Task: estimate the r2SCAN result for P at the grain boundary of a Σ7 (321)[-111] symmetric tilt bicrystal of bcc W (interstitial segregant, 2.66 atoms/nm² of boundary).
Answer: shortest phosphorus-tungsten distance 2.33 Å, net Bader charge of the P solute atom -1.23 e and increase in normal expansion over the pure, solute-free grain boundary 0.29 Å